Simulation summary

In$_5$Se$_2$S$_4$ (space group C2/m) by PBEsol -> shear modulus 26 GPa, tensile modulus 67 GPa
BaCa$_2$Bi$_3$ (space group P6$_3$/mcm) by r2SCAN -> V$_{zz}$(Bi) 105.90 10²¹ V/m², field-gradient asymmetry (V$_{xx}$ − V$_{yy}$)/V$_{zz}$ at the Bi nucleus 0.05, highest Bi-209 NQR transition frequency 180.1 MHz
La3Y9Sc7Al12SbO48 (space group R3) by r2SCAN -> E$_f$ -3.59 eV atom⁻¹
CuPN$_2$ (space group I$\bar{4}$m2) by r2SCAN -> compression modulus 211 GPa
BaHg3Ti4O12 (space group Im-3) by r2SCAN -> density ρ 7.97 g/cm^3, cohesive energy (E$_{coh}$) 5.22 eV atom⁻¹
W$_4$Re$_8$Al$_8$Si$_{15}$Bi$_4$Sb (space group I4/mmm), gap: HSE06, wavelength: 365, period: 100, width: 30, height: 150 by Meep, on r²SCAN -> wire-grid polarizer extinction ratio at 365 nm 35.1 dB, WGP transmittance at 365 nm 60 %
Ag$_2$SiO$_3$ (space group P2$_1$/c) by HSE06 -> calculated VBM–CBM gap 1.83 eV
Ba3La2Ge2Se4 (space group R-3m) by PBEsol -> density ρ 5.79 g/cm^3, energy above the lowest-energy combination of other phases 20 meV atom⁻¹, total density of states (TDOS) at E$_F$ 0.31 per eV per atom
Sc$_4$SbSeBr$_4$ (space group P2/m) by r2SCAN -> ratio of the second-largest to the largest principal plasma energy 0.83, solar absorptivity of a planar surface 65 %, daylight transmittance at a film thickness of 200 nm 9 %, plasmonic figure of merit −ε′/ε″ at 555 nm 0.00, optical reflectivity at a wavelength of 555 nm 7 %, difference in %R between polarizations (λ = 555 nm) 5 points
C4H11NBr2 (space group Pnma) by r²SCAN+rVV10 -> net spin moment 0.00 μ_B/atom
In$_2$SbTe (space group R$\bar{3}$m) by r²SCAN+rVV10 -> density ρ 6.97 g/cm^3, energy above the lowest-energy combination of other phases 67 meV atom⁻¹, cohesive energy (E$_{coh}$) 2.90 eV atom⁻¹, total density of states (TDOS) at E$_F$ 0.24 per eV per atom
Os$_4$AlSi$_3$ (space group P4/mmm), (111) slab by PBEsol -> specific surface energy 2.54 J/m^2
ZnSb$_2$ (space group Pna2$_1$) by Boltzmann equation in r²SCAN+rVV10 -> ratio of coherence conductivity κ$_c$ to total lattice thermal conductivity κ$_L$ at room temperature (BTE with the r2SCAN functional) 0.81 %, lattice thermal conductivity anisotropy ratio κ$_{max}$/κ$_{min}$ at room temperature (BTE, r2SCAN) 1.27, minimum over directions of the lattice thermal conductivity κ$_l$ at room temperature from r2SCAN Boltzmann transport 6.02 W/(m·K), mean ratio of phonon line width to phonon frequency at room temperature (DFT-BTE, r2SCAN) 0.86 %, average lattice thermal conductivity at room temperature from the Boltzmann transport equation with r2SCAN 6.89 W/(m·K)
HfPo (space group P4/nmm) by r²SCAN+D4, from the Fermi surface -> mean free-carrier plasma frequency ω$_{pl}$ 2.34 eV
LaY$_2$Si$_6$N$_{11}$ (space group P4bm) by r2SCAN -> volume per atom 12.2 Å^3/atom
Be$_2$Ga$_4$Sn$_2$GeO$_{14}$ (space group P1) by HSE06 -> calculated VBM–CBM gap 4.30 eV